{"compound": "Ba2ScRh3", "space_group": "No. 166", "method": "r2SCAN", "ρ [g/cm^3]": 7.87, "ΔE vs. competing phases [meV per atom]": 189, "cohesive energy per atom [eV atom⁻¹]": 4.38, "density of states at the Fermi energy [per eV per atom]": 0.55}